First-principles data

| crystal | symmetry | case | theory | result |
|---|---|---|---|---|
| tetragonal BaTiO3 | P4mm | - | DFT (r2SCAN) | net spin moment 0.00 μ_B/atom |
| scandium titanium nitride ScTi2N2 | #166 | spin-orbit: if heavy | isotropic Eliashberg theory in r2SCAN | superconducting Tc within the isotropic approximation to Eliashberg theory 0.4 K |